Al,H-codoped t-HfO<sub>2</sub> (P42/nmc) with 6.25% Al on the cation sublattice and 3.12% H on the anion sublattice, zero pressure, one Hf<sub>30</sub>Al<sub>2</sub>O<sub>62</sub>H<sub>2</sub> SQS
functional: r2SCAN+rVV10
volume per cation: 32.73 Å^3